## AsP3S6 [Pc], element: H
HSE06+D3 results
average binding energy of interstitial H: -0.38 eV
volumetric swelling on hydrogen uptake: 7.2 %
computed electronic band gap with the voids filled by H atoms: 2.38 eV

## TaTe2 [P-62c]
r2SCAN+rVV10 results
ρ: 8.40 g/cm^3
decomposition energy (negative if stable): 42 meV per atom
cohesion energy: 4.84 eV/atom
D(EF): 0.46 per eV per atom
experimental value: TaTe2 (monoclinic, C2/m): density = 9.16 g/cm³

## TlAc3O3 [C2/m]
r2SCAN+rVV10 results
ρ: 8.87 g/cm^3
decomposition energy (negative if stable): 16 meV per atom
cohesion energy: 5.93 eV/atom
D(EF): 0.22 per eV per atom

## V14SiCH3Se28 [P3]
r2SCAN+rVV10 results
atomic volume: 22.5 Å^3/atom

## Ge20Sb3I4 [Pm-3n]
r2SCAN+rVV10 results
atomic volume: 23.9 Å^3/atom

## La3Bi5Sc7IrO24 [P1]
r2SCAN results
bulk elastic modulus: 155 GPa

## Mg3Ga12As14 [P3m1]
r2SCAN results
ρ: 4.96 g/cm^3
decomposition energy (negative if stable): 44 meV per atom
cohesion energy: 3.21 eV/atom

## ScGe2 [Cmcm], (130) surface
LDA results
work function Φ: 4.27 eV